PET-OMat gives Al3 Fe1 O6 in No. 146 (temperature: 1600) a max(αa, αb, αc) − min(αa, αb, αc) for 300–1600 K (MD, universal ML potential) of 1.4 10⁻⁶/K.